Q: What does r2SCAN and HSE06 give for Sr2CuSi2O7 (P-421m) (remark: signs depend on the cell's orientation)?
A: The e14 is 0.22 C/m² and the e36 is -0.23 C/m².

Q: What does r2SCAN+U and HSE06 give for V₄O₇F₅ (P1) (remark: signs depend on the cell's orientation)?
A: The e11 is 0.32 C/m², the e12 is -0.07 C/m², the e13 is -0.24 C/m², the e14 is 0.07 C/m², the e15 is -0.73 C/m² and the e16 is -0.39 C/m².

Q: What does r²SCAN give for Cu₃NbTe₂S₂ (Cmm2) (remark: signs depend on the cell's orientation)?
A: The e15 is 0.10 C/m², the e24 is -0.16 C/m², the e31 is -0.03 C/m², the e32 is -0.17 C/m² and the e33 is -0.02 C/m².

Task: estimate the r2SCAN+U and HSE06 result for Mn(AsF6)2 (I-42d) (remark: signs depend on the cell's orientation).
Answer: e14 0.02 C/m² and e36 -0.03 C/m²